Computed values

Compound, Space group, System, Method, Walk-off of the best phase-matched direction at 2090 nm [degrees], Birefringence at 2090 nm, Shortest phase-matched harmonic [nm]
GaLiGeSe4, "I-4, tetragonal", wavelength: 2090, "crystal optics for second-harmonic generation (r²SCAN+rVV10's bands, shifted to HSE06's gap)", 2.5, 0.113, 627